WVS3Se (space group #156)
functional: rVV10
density ρ: 5.984 g/cm³
⟨d_NN⟩: 2.433 angstrom
unit-cell parameter a: 3.249 angstrom
c-axis length: 24.88 angstrom
average of the 6 shortest interatomic distances from the V site: 2.416 angstrom